Computed values

Q: What does DFT-PBEsol give for Ba3(AsO4)2 [#166] (temperature: 300)?
A: The lattice thermal conductivity in its best direction at 300 K by the Boltzmann equation in PBEsol is 1.02 W/(m K), the mean lattice thermal conductivity with one isotope of each element at 300 K by the Boltzmann equation in PBEsol is 0.95 W/(m K), the share of the heat-carrying phonons' scattering that is by four-phonon collisions at 300 K by the Boltzmann equation in PBEsol is 36.5 %, the free path beyond which half of the heat is carried at 300 K by the Boltzmann equation in PBEsol is 2.3 nm, the lattice thermal conductivity along a at 300 K by the Boltzmann equation in PBEsol is 0.91 W/(m K) and the lattice thermal conductivity along b at 300 K by the Boltzmann equation in PBEsol is 0.91 W/(m K).

Task: estimate the DFT (r2SCAN) result for CaAl3SiCON3 [#160].
Answer: volume 11.1 Å³ per atom